Simulation summary

* zinc-blende silicon carbide, Gd incorporated on the C sublattice, charge +3, Gd relaxed off the site: r2SCAN meta-GGA Gd off-centering distance d_off 0.98 angstrom